crystal; symmetry; system; method; remark; calculated E_g^dir [eV]; experiment
Ga₂CS; R3m; -; r2SCAN; -; 1.491; -
(111)-oriented stannous fluoride surface; Fm-3m; 16.7 Å film; PBEsol; -; 3.176; -
(010)-oriented HfSnO₄ surface; Cmmm; 3.5 Å film; HSE06; doubtful: the gap is so narrow that the bands may be crossed or inverted; 0.621; -
FeAsS; P21/c; -; rVV10; -; 0.969; band gap 0.78 eV
CdI2-type platinum diselenide; -; 2D sheet, 1 layer; LDA; -; 1.492; -
Ga2S3; R-3; (11-20) surface, 12.4 Å film; RPBE+D3; doubtful: the cells may differ in a second way, such as a distortion that only some of them made, so their differences needn't come from the stated change; 1.870; bulk Ga2S3 (Cc): band gap 2.8 eV
(10-10)-oriented wurtzite aluminum arsenide surface; -; 17.4 Å film; PBEsol; -; 1.592; bulk AlAs (phase not stated): smallest direct gap 3.13 eV (4 K)
ordered Sn₀.₂Ge₀.₈Se₀.₄Te₀.₆; Cm; -; HSE06@PBE; -; 0.228; -